Computed values

MnGe (space group P6/mmm), (10-10) face, t_film = 11.6 Å | r²SCAN | mean nearest-neighbour distance 2.495 Å | vertical distance between the film's topmost and bottommost nuclei 10.15 Å | min. internuclear distance 2.454 Å
NiMnCaP2 (space group I-4m2), (100) face, t_film = 5.7 Å | GGA-PBEsol | mean nearest-neighbour distance 2.345 Å | vertical distance between the film's topmost and bottommost nuclei 3.994 Å | min. internuclear distance 2.138 Å
Mg3Se2Te (space group Cc), (010) surface, 13.0 Å film | HSE | mean nearest-neighbour distance 2.579 Å | vertical distance between the film's topmost and bottommost nuclei 11.25 Å | min. internuclear distance 2.490 Å
LaIrAs2, (11-20) film, about 10 Å thick (on the ordered crystal's own axes), with Pr for the outermost La | GGA-PBEsol | mean nearest-neighbour distance 2.579 Å | distance between the outermost atomic planes 8.382 Å | substituent–host NN distance in the slab 2.914 Å
Al2ZnNi3 (space group P4/mmm), (110) face, t_film = 4.1 Å | r²SCAN | mean nearest-neighbour distance 2.434 Å | vertical distance between the film's topmost and bottommost nuclei 2.310 Å | min. internuclear distance 2.415 Å
BaMgPdAl (space group R3m), (11-20) surface, 8.9 Å film | r²SCAN | mean nearest-neighbour distance 2.775 Å | vertical distance between the film's topmost and bottommost nuclei 7.519 Å | min. internuclear distance 2.486 Å
TaTe2 (space group R3m), sheet, 3 ML | r²SCAN+D3(BJ) | mean nearest-neighbour distance 2.792 Å | distance between the outermost atomic planes 17.53 Å | mean interlayer spacing ⟨d⟩ 6.950 Å
SnZnCo (space group Ama2), (100) face, t_film = 10.3 Å | r²SCAN | mean nearest-neighbour distance 2.460 Å | vertical distance between the film's topmost and bottommost nuclei 8.704 Å | min. internuclear distance 2.421 Å
AgSbS2 (space group P2/c), (100) face, t_film = 9.8 Å | HSE | mean nearest-neighbour distance 2.467 Å | vertical distance between the film's topmost and bottommost nuclei 8.631 Å | min. internuclear distance 2.425 Å
AuPt2Sr6 (space group P-31m), (10-10) face, t_film = 12.9 Å | r²SCAN | mean nearest-neighbour distance 2.973 Å | vertical distance between the film's topmost and bottommost nuclei 10.74 Å | min. internuclear distance 2.915 Å
ScYSb (space group P4/nmm), (100) face, t_film = 6.4 Å | r²SCAN | mean nearest-neighbour distance 3.057 Å | vertical distance between the film's topmost and bottommost nuclei 4.532 Å | min. internuclear distance 3.004 Å
CoRhLa6 (space group R-3), (11-20) face, t_film = 10.1 Å | r²SCAN | mean nearest-neighbour distance 2.673 Å | vertical distance between the film's topmost and bottommost nuclei 8.709 Å | min. internuclear distance 2.193 Å
BeZn2Te3, (100) film, about 8 Å thick ({110} on the underlying cubic axes), with S for the outermost Te | GGA-PBEsol | mean nearest-neighbour distance 2.264 Å | distance between the outermost atomic planes 5.757 Å | substituent–host NN distance in the slab 2.039 Å
Ag6TeO6 (space group R-3), (11-20) face, t_film = 5.1 Å | GGA-PBEsol | mean nearest-neighbour distance 2.044 Å | vertical distance between the film's topmost and bottommost nuclei 3.018 Å | min. internuclear distance 1.943 Å
InGeTe (space group R-3m), sheet, 1-layer | r²SCAN+D3(BJ) | mean nearest-neighbour distance 2.658 Å | distance between the outermost atomic planes 8.887 Å | unit-cell edge length a 4.189 Å
CuPt2Ti (space group I4/mmm), (100) face, t_film = 5.8 Å | r²SCAN | mean nearest-neighbour distance 2.645 Å | vertical distance between the film's topmost and bottommost nuclei 4.026 Å | min. internuclear distance 2.610 Å
Co2NbB2 (space group Cmc2_1), (010) face, t_film = 19.0 Å | r²SCAN | mean nearest-neighbour distance 2.033 Å | vertical distance between the film's topmost and bottommost nuclei 17.41 Å | min. internuclear distance 1.770 Å
Al3V5 (space group I4/mmm), (100) face, t_film = 3.7 Å | r²SCAN | mean nearest-neighbour distance 2.503 Å | vertical distance between the film's topmost and bottommost nuclei 2.738 Å | min. internuclear distance 2.396 Å
Ga3ZnCo4 (space group P4/mmm), (110) face, t_film = 10.0 Å | GGA-PBEsol | mean nearest-neighbour distance 2.410 Å | vertical distance between the film's topmost and bottommost nuclei 8.400 Å | min. internuclear distance 2.342 Å
Sn3Sb2As (space group I4/mmm), (001) surface, 17.9 Å film | r²SCAN | mean nearest-neighbour distance 2.891 Å | vertical distance between the film's topmost and bottommost nuclei 15.22 Å | min. internuclear distance 2.717 Å
AgAuMg2, (110) film, approximately 9 Å thick, with Pd on the outermost Ag sites | GGA-PBEsol | mean nearest-neighbour distance 2.738 Å | distance between the outermost atomic planes 7.054 Å | substituent–host NN distance in the slab 2.629 Å
NiPS (space group P2_1/c), (100) face, t_film = 11.0 Å | r²SCAN | mean nearest-neighbour distance 2.164 Å | vertical distance between the film's topmost and bottommost nuclei 9.305 Å | min. internuclear distance 2.128 Å
Sn2Al3CoY3 (space group P-62m), (10-10) face, t_film = 18.6 Å | r²SCAN | mean nearest-neighbour distance 2.736 Å | vertical distance between the film's topmost and bottommost nuclei 17.07 Å | min. internuclear distance 2.584 Å
Bi2BaO6 (space group P-31m), (11-20) face, t_film = 11.2 Å | HSE | mean nearest-neighbour distance 2.117 Å | vertical distance between the film's topmost and bottommost nuclei 10.45 Å | min. internuclear distance 1.937 Å